Simulation summary

## HgCd2S2Se (010) surface (Cm), 6.2 Å thick
HSE06@PBE results
calculated band gap: 2.19 eV

## tungsten molybdenum rhenium sulfide (W2MoReS8) (Pm)
r²SCAN+D3(BJ) results
calculated band gap: 0.00 eV

## K2TiF6 (P-3m1)
GGA-PBE results
calculated band gap: 4.96 eV

## hafnium iron silicide (HfFeSi) (Pnma), (010) surface plane, 7.9 Å thick
GGA-PBE results
remark: doubtful
calculated band gap: 0.00 eV

## Ba2PCl (11-20) surface (R-3m), 6.8 Å thick
HSE06@PBE results
calculated band gap: 1.23 eV

## C11b MoSi2 (110) surface, 9.0 Å thick
GGA-PBEsol results
calculated band gap: 0.00 eV

## ordered Sc0.5In0.5N (R-3m)
GW (G0W0 from PBE) results
calculated band gap: 2.92 eV

## BiSb3S3Te3 (Cm), two-dimensional structure, 1 layer thick
r2SCAN meta-GGA results
calculated band gap: 0.91 eV

## galena (PbS) (Fm-3m)
GGA-PBEsol results
calculated band gap: 0.20 eV
experiment: band gap 0.41 eV (bulk)

## ordered AlP0.6As0.4 (100) surface (Imm2), 7.9 Å thick
HSE06@PBE results
calculated band gap: 2.01 eV

## wurtzite CuCl (P63mc), (11-20) surface, 7.6 Å film
GGA-PBE results
calculated band gap: 1.44 eV
experiment: bulk CuCl (γ, F-43m): band gap 3.39 eV

## 2H-SiC (10-10) surface (P6_3mc), film thickness: 16.1 Å, termination: H
HSE06@PBE results
calculated band gap: 3.52 eV
experiment: bulk SiC (2H, P63mc): band gap 3.3 eV (298 K, indirect, approximate)

## cubic SrF2 (110) surface, 14.3 Å thick
WC results
calculated band gap: 5.85 eV

## InSn (Cmme)
GGA-PBEsol results
calculated band gap: 0.00 eV
experiment: InSn (phase not stated): band gap 0 eV (a metal, no gap)

## PdCuSiGe3 (R3m)
GGA-PBE results
calculated band gap: 0.00 eV

## FeSbS (010) surface (P2_1/c), 5.8 Å thick
DFT-LDA results
remark: doubtful: the gap is so narrow that the bands may be crossed or inverted
calculated band gap: 0.12 eV